Calculated properties

* La2Fe17 (space group R-3m): HSE06 calculated bandgap 0.00 eV
* Ta4AuC2As (space group P-6m2): TM density of states within about 0.2 eV of the Fermi energy 0.401 states/eV per atom